Sr2Au3Ga4Al [P-4m2, No. 115] / r²SCAN / Fermi-level density of states 0.39 per eV per atom